crystal, case, theory, remark, -2/-3 CTL relative to the InP VBM [eV]
V_P near the interface of HfO2 with the In-terminated (001) face of InP, "2.0 Å into the InP from interface 2, the lower cation-terminated (001) face of InP against HfO2, at a site bonded to 4 In", TASK, one site in one model; a metastable level in HSE06; the defect moves or rebonds away from this site; not converged with the cell's size; the same calculation in HSE06 missed its lab check, 1.54